Zr-doped wurtzite Al0.75Sc0.25N with Zr on 6.25% of cation sites and charge-compensating vacancies on 2.08% of cation sites, (0001)-oriented film at -2% biaxial strain, single Al32Sc12Zr3N48 special quasirandom structure | r2SCAN+rVV10 | effective coordination number (ECN) of N 3.7 | mean bond distance of N to its bonded neighbours 1.927 Å
layered hexagonal Al0.75Sc0.25N with Ti donors on 12.5% of the cation sublattice and compensating metal-site vacancies on 4.17% of it, flat layers imposed, zero pressure, one Al28Sc12Ti6N48 SQS | r2SCAN+rVV10 | effective coordination number (ECN) of N 4.3 | mean bond distance of N to its bonded neighbours 1.995 Å
wurtzite GaN with Ca on 16.7% of the cation sites and Si on 16.7% of the cation sites, stress-free, one quasi-random Ga32Ca8Si8N48 cell | r2SCAN+rVV10 | effective coordination number (ECN) of N 3.3 | mean bond distance of N to its bonded neighbours 1.905 Å
AlN (wurtzite), Zn content 16.7% and V content 8.33% of cation sites, zero pressure, one Al36Zn8V4N48 SQS | r2SCAN+rVV10 | effective coordination number (ECN) of N 3.8 | mean bond distance of N to its bonded neighbours 1.894 Å